First-principles data

Calculations on a two-dimensional crystal of ScBi₂SbSe₂Te₄ (Pm) (1-layer slab) with PBE+D3(BJ) (remark: doubtful) yield an ionisation energy of 5.35 eV.
Calculations on the ordered Sc₀.₆Al₀.₄N(010) surface (Immm) (slab thickness = 8.9 Å) with r2SCAN yield an ionisation energy of 4.02 eV.